First-principles data

anatase hafnium dioxide [I4_1/amd] by GLLB-SC → calculated energy gap 7.60 eV [experimental value: HfO2 (phase not stated): band gap 5.68 eV]
wurtzite CuCl [P63mc] by r2SCAN0 → calculated energy gap 3.45 eV [experimental value: CuCl (F-43m): band gap 3.4 eV (direct)]